Computed values

formula	symmetry	system	functional	result
CdTe	R3m	-	DFT-r2SCAN	lowest ω_opt(Γ) (< 0 if imaginary) 18.62 1/cm
AuLaO2	R-3m, rhombohedral	at the lattice parameters of AgLaO2	DFT-r2SCAN	lowest ω_opt(Γ) (< 0 if imaginary) 83.68 1/cm; average electronic part of the relative permittivity 4.758; static refractive index n(0) averaged over directions 2.181; birefringence (ne − no) -0.001
BaMgPH	P63mc, hexagonal	under biaxial strain of -3% in the (0001) plane, other dimensions fixed	DFT-HSE06	lowest ω_opt(Γ) (< 0 if imaginary) 70.72 1/cm
YAt3	Cmcm, orthorhombic	-	rVV10	cell volume per atom 40.1 Å³ per atom